First-principles data

orthorhombic CuTiVS4 (Pmma, No. 51) by r²SCAN (remark: the magnetic order is undecided) -> largest atomic moment 1.65 μB, magnetisation 0.19 T, lead of parallel spins over the best other order 3 meV per magnetic atom
monoclinic Li15MnO8 (Pm, No. 6) by r²SCAN -> largest atomic moment 3.28 μB, magnetisation 0.00 T, lead of parallel spins over the best other order -1 meV per magnetic atom
cubic Laves phase HfCr2 by r²SCAN -> largest atomic moment 2.03 μB, magnetisation 0.00 T, size of the spin polarisation at Fermi level 0.00 %
trigonal La3ThNi4 (P3m1, No. 156) by r²SCAN -> largest atomic moment 0.13 μB, magnetisation 0.01 T, size of the spin polarisation at Fermi level 16 %, lead of parallel spins over the best other order 7 meV per magnetic atom
trigonal LaFeGe2O7 (P3_221, No. 154) by r²SCAN+U -> largest atomic moment 3.82 μB, magnetisation 0.00 T, lead of parallel spins over the best other order -13 meV per magnetic atom
tetragonal CsRu4Al2As2 (P4/mmm, No. 123) by r²SCAN (remark: the magnetic order is undecided) -> largest atomic moment 0.21 μB, magnetisation 0.06 T, size of the spin polarisation at Fermi level 11 %, lead of parallel spins over the best other order 0.4 meV per magnetic atom
monoclinic La2Cu2O5 (Pm, No. 6) by r²SCAN+U -> largest atomic moment 0.63 μB, magnetisation 0.00 T, lead of parallel spins over the best other order -22 meV per magnetic atom
MnGa14SiAs16 (Cm) by r²SCAN -> largest atomic moment 4.09 μB, magnetisation 0.00 T, lead of parallel spins over the best other order -2 meV per magnetic atom